DFT results

1. monoclinic HfO2 [P21/c], vacancy of Hf, charge -3, spin 1/2, about C1 symmetry, nucleus: Hf with 7 O at 1.91 to 2.30 Å, 2.09 Å from the atom with the most spin: HSE (remark: this charge is never the stable one; the isotropic part lacks core polarization) ¹⁷⁷Hf Fermi contact hyperfine interaction -19.3 MHz, b(¹⁷⁷Hf) in A∥ = a + 2b 1.14 MHz